tetragonal TaNbCo2Si4 (P-4m2, tetragonal) | HSEsol | theoretical bandgap energy: 0.00 eV
rhombohedral In4SnSe8 (R3m, rhombohedral), +3% strain applied along the [1-100] axis | HSE06 hybrid DFT | theoretical bandgap energy: 0.34 eV
AlInBi4Se8 (P2/m), +2% uniaxial strain along [100], other dimensions held | r²SCAN-L | theoretical bandgap energy: 0.00 eV
LiNbRhIn (F-43m), on the lattice of LiNbRhAl | r²SCAN0 | theoretical bandgap energy: 1.91 eV
triclinic MnGe2O5 (P-1, triclinic) | DFT (PBEsol) (remark: not the ground state) | theoretical bandgap energy: 0.23 eV
tetragonal KCu4As3 (P4/mmm, tetragonal) | HSE06 hybrid DFT | theoretical bandgap energy: 0.00 eV
tetragonal ordered Sn0.5Ge0.5Se2 (P-42c, tetragonal) | r²SCAN0 | theoretical bandgap energy: 2.06 eV
trigonal RbTlZn2As2 (P-3m1, trigonal), in the unit cell of RbTlZn2Sb2 | WC | theoretical bandgap energy: 0.00 eV
monoclinic SrTeF6 (C2/m, monoclinic) | optB88-vdW | theoretical bandgap energy: 4.41 eV
Ga4TeSe3 (P63mc), +1.5% uniaxial strain along [1-100], other dimensions held | rev-vdW-DF2 | theoretical bandgap energy: 0.23 eV
HfTaS2Se2, two-dimensional crystal, under an in-plane biaxial strain of +2.4% | DFT-LDA | theoretical bandgap energy: 0.00 eV
cubic Ti3Sn (Pm-3m, cubic), +1.6% biaxial strain parallel to (001), zero out-of-plane strain | HSE06 hybrid DFT | theoretical bandgap energy: 0.00 eV
trigonal CsMnFeO6 (P312, trigonal) | HSE06 hybrid DFT | theoretical bandgap energy: 0.57 eV
cubic AuIF6 (Fm-3m, cubic) | HSE06 hybrid DFT | theoretical bandgap energy: 1.61 eV
monoclinic CaCr2S4 (P2/m, monoclinic), ↑↑↓ | TASK | theoretical bandgap energy: 1.30 eV
orthorhombic Ca4SnSiO8 (Cmmm, orthorhombic) | B3LYP | theoretical bandgap energy: 5.74 eV
tetragonal MgPdAu6 (I4/mmm, tetragonal) | v2-sregTM | theoretical bandgap energy: 0.00 eV
rhombohedral Sr3CoPtO6 (R-3c, rhombohedral) | HSE06 hybrid DFT | theoretical bandgap energy: 2.72 eV
IrMn3Ag2 (Pm) | HSE06 hybrid DFT | theoretical bandgap energy: 0.00 eV
MoRh3Al2 (P4/mmm), -1.5% uniaxial strain along [001] | r2SCAN meta-GGA | theoretical bandgap energy: 0.00 eV
monoclinic Fe2CoMn3 (P2/m, monoclinic), at 12 GPa | HSE06 hybrid DFT | theoretical bandgap energy: 0.00 eV
tetragonal Ca2CrO4 (I4/mmm, tetragonal), magnetic moments reversed on every other (110) plane | DFT (PBEsol) | theoretical bandgap energy: 0.00 eV
orthorhombic yttrium orthoscandate (YScO3) (Pmn2_1, orthorhombic) | evGW@r²SCAN | theoretical bandgap energy: 4.41 eV; vs lab value: YScO3 (phase not stated): band gap 5.8 eV (film, co-sputtered on Ge)
rhombohedral In7P2As3Sb2 (R3m, rhombohedral) | HSE06 hybrid DFT | theoretical bandgap energy: 0.00 eV
monoclinic SnSi4O9 (C2, monoclinic), at 4.5 GPa | evGW0@r²SCAN | theoretical bandgap energy: 5.48 eV
triclinic C4H4TlI3N2 (P-1, triclinic) | r²SCAN+D3(BJ)+SOC | theoretical bandgap energy: 2.05 eV
trigonal BaMgAg2P2O8 (P-3, trigonal) | B1WC | theoretical bandgap energy: 3.97 eV
monoclinic Hf2Sn3Se10 (C2/m, monoclinic), +1.5% biaxial strain parallel to (001), zero out-of-plane strain | vdW-DF2 | theoretical bandgap energy: 0.00 eV
monoclinic CaTiF5 (C2/c, monoclinic) | HSE06 hybrid DFT | theoretical bandgap energy: 3.30 eV
monoclinic NdSiO (C2/m, monoclinic) | HSE06 hybrid DFT (remark: not the ground state; doubtful: the result may owe much to the strain of another method's geometry) | theoretical bandgap energy: 0.73 eV
foordite tin niobate, -3.6% strain applied along the [100] axis | HSE06 hybrid DFT | theoretical bandgap energy: 2.47 eV; vs lab value: unstrained SnNb2O6 (C2/c): optical gap 2.3 eV (powder, diffuse reflectance)
monoclinic GaBiS2 (C2/c, monoclinic) | DFT-LDA | theoretical bandgap energy: 0.00 eV